[r2SCAN+rVV10] clean (110) surface of tungsten, Si atom (bonded to N and 3 C) of intact adsorbed trimethyl(pyrrolidino)silane, θ = 0.88 nm⁻²: d(Si–N) = 1.82 Å, minimum Si–C bond length = 1.86 Å, largest bond length d(Si–C) = 1.88 Å, Δz above the uppermost heavy atom of the adsorbate-free surface = 3.6 Å